{"formula": "FeV2O6", "sg": "P2_1/c, #14", "xc": "r²SCAN+U", "electron density-of-states effective mass [m₀]": 15, "conduction band effective density of states N_c at 300 K [cm⁻³]": 1.4e+21, "gap to the next-higher conduction band in the same spin channel [eV]": 0.00, "m_h [m₀]": 29, "density of states effective mass of holes [m₀]": 14, "valence-band effective DOS at 300 K [cm⁻³]": 1.3e+21}